| formula | case | theory | remark | result |
|---|---|---|---|---|
| bare (110)-oriented molybdenum surface | Mo atom (in C10H24MoN3; bonded to 3 N, and to 2 Mo of the surface) of reacted Mo(NtBu)2(NMe2)2 (split into C10H24MoN3 (on Mo) and C2H6N (on Mo)), adsorbed at an areal density of 0.65/nm² | RPBE ΔSCF on r2SCAN+rVV10 geometries | its lab check passed, but had no case like this; other products may be lower; less sure for a transition metal in a compound | Mo 3d5/2 core-level binding energy relative to EF (calibrated against one experimental peak) 228.27 eV; ΔBE(Mo 3d5/2) vs. the substrate peak 0.38 eV |
| (0001) face of wurtzite-structure ZnO after hydroxylation, carrying 5.6 OH bridges per nm² | Mo atom (in ClMoO2; bonded to 2 O and Cl, and to 2 O of the surface) of the adsorbed product of the step O-H* + MoO2Cl2 → O-MoO2Cl* + HCl, adsorbed at an areal density of 0.92/nm² | HSE06 ΔSCF on r2SCAN+rVV10 geometries | its lab check passed, but had no case like this; the slab has an unscreened polarization field; the slab's own field lowers the top's lines by roughly 0.2 eV against the substrate's; its calibration, in a metal, may not carry over; the product may have lower forms; less sure, as electrons probably drifted into a level that the hole pulls down; functionals disagree widely; less sure for a transition metal in a compound | Mo 3d5/2 core-level binding energy (CLBE, from the surface's pre-adsorption vacuum level, aligned to one measured peak) 236.11 eV |
| bare anatase TiO2(101) | Mo atom (in F5Mo; bonded to 5 F, and to O of the surface) of reacted MoF6 (split into F5Mo (on O and Ti) and F (on Ti)), coverage 0.86 per nm² | PBEsol ΔSCF on r2SCAN+rVV10 geometries | its lab check passed, but had no case like this; its calibration, in a metal, may not carry over; other products may be lower; less sure, as electrons probably drifted into a level that the hole pulls down; functionals disagree widely; less sure for a transition metal in a compound | Mo 3d5/2 core-level binding energy (CLBE, from the surface's pre-adsorption vacuum level, aligned to one measured peak) 239.33 eV |
| (1̄11)-oriented monoclinic HfO₂ after surface hydroxylation (2.3 × 10¹⁴ terminal and 2.3 × 10¹⁴ bridging OH groups/cm²) | Mo atom (in HMoO3; bonded to 3 O, and to 2 O of the surface) of the adsorbed product of the step O-MoO2Cl* + H2O → O-MoO2(OH)* + HCl (earlier: MoO2Cl2 binds at O-H and loses Cl as HCl), adsorbed at an areal density of 0.76/nm² | HSE06 ΔSCF on r2SCAN+rVV10 geometries | its lab check passed, but had no case like this; its calibration, in a metal, may not carry over; the product may have lower forms; less sure, as electrons probably drifted into a level that the hole pulls down; functionals disagree widely; less sure for a transition metal in a compound | Mo 3d5/2 core-level binding energy (CLBE, from the surface's pre-adsorption vacuum level, aligned to one measured peak) 238.80 eV |
| bare Co(0001) | Mo atom (in Cl4Mo; bonded to 4 Cl, and to 5 Co of the surface) of reacted MoCl5 (split into Cl4Mo (on Co) and Cl (on Co)), coverage 1.19 per nm² | PBEsol ΔSCF on r2SCAN+rVV10 geometries | its lab check passed, but had no case like this; its calibration, in a metal, may not carry over; other products may be lower; about the mean of a spin-split line; less sure for a transition metal in a compound | Mo 3d5/2 core-level binding energy relative to EF (calibrated against one experimental peak) 228.10 eV |
| 2×1-reconstructed Si(100) slab with both atoms of every dimer singly H-terminated | Mo atom (in Cl2HMoO; bonded to O, H and 2 Cl, and to Si of the surface) of reacted MoO2Cl2 (split into Cl2HMoO (with H from the slab, on Si) and O (on Si)), adsorbed at an areal density of 0.85/nm² | PBEsol ΔSCF on r2SCAN+rVV10 geometries | its lab check passed, but had no case like this; its calibration, in a metal, may not carry over; other products may be lower; less sure, as electrons probably drifted into a level that the hole pulls down; functionals disagree widely; less sure for a transition metal in a compound | Mo 3d5/2 core-level binding energy (CLBE, from the surface's pre-adsorption vacuum level, aligned to one measured peak) 234.44 eV |
| amorphous InGaZnO4 with 6.9 OH per nm² | Mo atom (in F6Mo; bonded to 6 F, and to O of the surface) of reacted MoF6 (turned into F6MoO (with O from the slab, on In and Zn)), coverage 0.86 per nm² | HSE06 ΔSCF on r2SCAN+rVV10 geometries | its lab check passed, but had no case like this; one small patch, and a learned potential made the glass; the surface is metastable, as it has a lower form; its calibration, in a metal, may not carry over; other products may be lower; less sure, as electrons probably drifted into a level that the hole pulls down; functionals disagree widely; less sure for a transition metal in a compound | Mo 3d5/2 core-level binding energy (CLBE, from the surface's pre-adsorption vacuum level, aligned to one measured peak) 240.08 eV |
| clean c-TaN(100) with a distorted structure | Mo atom (bonded to 6 C) of intact adsorbed Mo(CO)6, adsorbed at an areal density of 0.65/nm² | PBEsol ΔSCF on r2SCAN+rVV10 geometries | its lab check passed, but had no case like this; the thin slab distorts; the surface is metastable, as it has a lower form; the slab is probably too thin, so it may be 0.4 eV off; its calibration, in a metal, may not carry over; less sure for a transition metal in a compound | Mo 3d5/2 core-level binding energy relative to EF (calibrated against one experimental peak) 228.06 eV |